wolframite-type ScNbO4 (P2/c) by DFT (r2SCAN) -> D_calc 4.80 g/cm3, decomposition energy ΔEd (compound minus competing phases) -54 meV atom⁻¹, energy of cohesion 7.00 eV/atom
LiMn2Se2S (Cmc2_1) by DFT (r2SCAN) -> D_calc 3.66 g/cm3, decomposition energy ΔEd (compound minus competing phases) 94 meV atom⁻¹, density of states at the Fermi level 0.37 per eV per atom